DFT results

rev-vdW-DF2 predicts that Al(CH$_3$)ClI adsorbed on the Al/Sc-terminated Al$_3$Sc(111) surface (remark: some starts fell apart, so it may be short-lived) has a shortest Al-Al bond length at the adsorbate/surface interface of 2.63 angstrom, a minimum bond length from adsorbed-species aluminum to surface scandium of 3.11 angstrom, a minimum bond length from adsorbed-species chlorine to surface scandium of 2.63 angstrom, a minimum bond length from adsorbed-species iodine to surface scandium of 3.06 angstrom, a minimum bond length from adsorbed-species iodine to surface aluminum of 3.17 angstrom and an aluminum–carbon bond length in the adsorbate of 1.96 angstrom. rev-vdW-DF2 gives AlI3 adsorbed on Al-terminated θ-CuAl2(001) (remark: some starts fell apart, so it may be short-lived) a shortest Al-Al bond length at the adsorbate/surface interface of 2.54 angstrom, a minimum bond length from adsorbed-species iodine to surface aluminum of 2.80 angstrom and a longest Al-I bond length in the adsorbate of 2.74 angstrom.